Within rev-vdW-DF2, CH2OH adsorbed on Ru/Si-terminated CsCl-type RuSi(110) is found to have an adsorbate net charge from Bader charge analysis of -0.22 e, an adsorbate-induced work function change, one adsorbate per 0.97 nm² of -0.54 eV and a highest-frequency harmonic mode of the adsorbate of 3618 1/cm.

SiI2CH2CHCH2 adsorbed on Si-terminated MnP-type RhSi(011) (axes b < a < c) was studied in rev-vdW-DF2 (remark: some starts fell apart, so it may be short-lived), where its adsorbate net charge from Bader charge analysis equals -0.98 e, its adsorbate-induced work function change, one adsorbate per 1.58 nm² equals -0.24 eV and its highest-frequency harmonic mode of the adsorbate equals 2971 1/cm.

Within r2SCAN+rVV10, atomic F adsorbed on bare anatase TiO2(001) (coverage of 0.78 nm⁻²) (remark: the real surface's reconstruction is left out; a bond of the surface opens) is found to have a Q_Bader(adsorbate), net of -0.63 e, a vacuum level shift upon adsorption of 0.54 eV and an adsorbate spin magnetic moment from Hirshfeld partitioning (absolute value) of 0.02 Bohr magnetons.

Within r2SCAN+rVV10, Co(CO)3(NO) adsorbed on bare Ge(100), with buckled dimers (p(2×2)) (coverage 0.78 per nm², intact) is found to have a Q_Bader(adsorbate), net of -0.57 e and a vacuum level shift upon adsorption of 0.29 eV.

Within r2SCAN+rVV10, AlCl3 adsorbate on a bare β-Si3N4(0001) slab (molecularly adsorbed at 0.67 per nm²) (remark: the surface is metastable, as it has a lower form; at best metastable, as a reacted form is lower in r2SCAN+rVV10) is found to have a Q_Bader(adsorbate), net of 0.06 e and a vacuum level shift upon adsorption of -0.27 eV.

Within rev-vdW-DF2, Mo(CO)2 adsorbed on Mo(111) is found to have an adsorbate net charge from Bader charge analysis of -1.80 e, an adsorbate-induced work function change, one adsorbate per 1.2 nm² of 0.14 eV and a highest-frequency harmonic mode of the adsorbate of 1336 1/cm.

Within r2SCAN+rVV10, CoCp2 adsorbed on bare AlN(10-10) (molecularly adsorbed at 1.08 per nm²) (remark: partly dissociated, with a bond stretched by over 18%; a dense layer's value rather than a lone molecule's; at best metastable, as a reacted form is lower in r2SCAN+rVV10) is found to have a Q_Bader(adsorbate), net of -0.55 e, a vacuum level shift upon adsorption of -0.81 eV and an adsorbate spin magnetic moment from Hirshfeld partitioning (absolute value) of 1.06 Bohr magnetons.

AlHCp adsorbed on Al-terminated θ-CuAl2(001) was studied in rev-vdW-DF2, where its adsorbate net charge from Bader charge analysis equals -0.57 e, its adsorbate-induced work function change, one adsorbate per 1.46 nm² equals -0.24 eV and its highest-frequency harmonic mode of the adsorbate equals 3152 1/cm.

SiHBr2 adsorbed on Si-terminated C49-TiSi2(021) (axes a < c < b) was studied in rev-vdW-DF2, where its adsorbate net charge from Bader charge analysis equals -0.38 e, its adsorbate-induced work function change, one adsorbate per 1.36 nm² equals -0.01 eV and its highest-frequency harmonic mode of the adsorbate equals 1703 1/cm.

Ta(NtBu)(NEt2)3 adsorbed on fluorinated α-Al2O3(0001), with 15.3 bridging F per nm² (molecularly adsorbed at 0.73 per nm²) was studied in r2SCAN+rVV10, where its Q_Bader(adsorbate), net equals 0.05 e and its vacuum level shift upon adsorption equals -0.06 eV.

WF6 on GaN(0001) terminated by a 3:1 mix of NH2 and NH3 on the top Ga atoms (molecularly adsorbed at 0.95 per nm²) was studied in r2SCAN+rVV10 (remark: the gap nearly closes, so it's sensitive to the cell and method; the slab has an unscreened polarization field), where its Q_Bader(adsorbate), net equals -0.05 e and its vacuum level shift upon adsorption equals 0.11 eV.

Within r2SCAN+rVV10, AlCl3 adsorbed on Ir(111)-(2×2)-O with 0.25 ML O in fcc hollows (molecularly adsorbed at 0.98 per nm²) is found to have a Q_Bader(adsorbate), net of 0.23 e and a ΔΦ of 0.59 eV.

Within r2SCAN+rVV10, GaMe3 adsorbed on fluorinated rutile SnO2(110), with 4.7 terminal F and 4.7 bridging F per nm² (molecularly adsorbed at 0.78 per nm²) (remark: partly dissociated, with a bond stretched by over 18%; the gap nearly closes, so it's sensitive to the cell and method; at best metastable, as a reacted form is lower in r2SCAN+rVV10) is found to have a Q_Bader(adsorbate), net of 0.90 e, a vacuum level shift upon adsorption of -2.53 eV and an adsorbate spin magnetic moment from Hirshfeld partitioning (absolute value) of 0.98 Bohr magnetons.

Cp adsorbed on Si-terminated tetragonal MoSi2(112) was studied in rev-vdW-DF2 (remark: the surface itself rearranges), where its adsorbate net charge from Bader charge analysis equals -1.60 e, its adsorbate-induced work function change, one adsorbate per 1.24 nm² equals -0.34 eV and its highest-frequency harmonic mode of the adsorbate equals 3099 1/cm.

Within rev-vdW-DF2, CCHCHO adsorbed on Cu(111) is found to have an adsorbate net charge from Bader charge analysis of -0.75 e, an adsorbate-induced work function change, one adsorbate per 0.9 nm² of -0.48 eV and a highest-frequency harmonic mode of the adsorbate of 3015 1/cm.

Within r2SCAN+rVV10, SiMe3(NHSiMe3) adsorbed on TiN(111), with a full layer of O in the places of the next N (coverage 0.68 per nm², intact) (remark: an idealized termination; a bond of the surface opens) is found to have a Q_Bader(adsorbate), net of 0.19 e and a ΔΦ of -1.92 eV.

Within r2SCAN+rVV10, Ta(NMe2)5 adsorbed on bare amorphous InGaZnO4 (molecularly adsorbed at 0.86 per nm²) (remark: partly dissociated, with a bond stretched by over 18%; one small patch, and a learned potential made the glass; at best metastable, as a reacted form is lower in r2SCAN+rVV10; a bond of the surface opens) is found to have a Q_Bader(adsorbate), net of 0.19 e and a vacuum level shift upon adsorption of -1.30 eV.

Within rev-vdW-DF2, MoCpN adsorbed on Mo/N-terminated β-Mo2N(001) is found to have an adsorbate net charge from Bader charge analysis of -0.59 e, an adsorbate-induced work function change, one adsorbate per 1.08 nm² of -0.21 eV and a highest-frequency harmonic mode of the adsorbate of 3157 1/cm.

Within rev-vdW-DF2, atomic H adsorbed on Rh(111) precovered with 4.0 CO per nm² (1.01 nm² cell) is found to have an adsorbate net charge from Bader charge analysis of -0.14 e, a Δφ on adsorption of 0.00 eV and a highest-frequency harmonic mode of the adsorbate of 1141 1/cm.

Within rev-vdW-DF2, Me-amd adsorbed on Al-terminated RuAl(100) (Me-amd: N,N'-dimethylacetamidinate) is found to have an adsorbate net charge from Bader charge analysis of -1.01 e, an adsorbate-induced work function change, one adsorbate per 1.07 nm² of -0.70 eV and a highest-frequency harmonic mode of the adsorbate of 3062 1/cm.

(1,3-cyclohexadiene)(methylcyclopentadienyl)iridium adsorbed on α-cristobalite SiO2(101) with 4.9 single silanols per nm² (molecularly adsorbed at 0.61 per nm²) was studied in r2SCAN+rVV10, where its Q_Bader(adsorbate), net equals 0.07 e and its vacuum level shift upon adsorption equals -0.37 eV.

Within r2SCAN+rVV10, HCl adsorbed on bare zinc-blende ZnS(110) (coverage 0.82 per nm², intact) is found to have a Q_Bader(adsorbate), net of -0.03 e and a vacuum level shift upon adsorption of -0.04 eV.

Within r2SCAN+rVV10, PH3 adsorbed on the fluorinated wurtzite ZnO(10-10) surface with a surface F density of 11.9 nm⁻² (molecularly adsorbed at 0.75 per nm²) (remark: the surface is metastable, as it has a lower form; a bond of the surface opens) is found to have a Q_Bader(adsorbate), net of 0.27 e and a vacuum level shift upon adsorption of -1.36 eV.

SiHCH2CHCH2 adsorbed on Si-terminated IrSi(011) (axes b < a < c) was studied in rev-vdW-DF2, where its adsorbate net charge from Bader charge analysis equals 0.09 e, its adsorbate-induced work function change, one adsorbate per 1.57 nm² equals -0.33 eV and its highest-frequency harmonic mode of the adsorbate equals 3007 1/cm.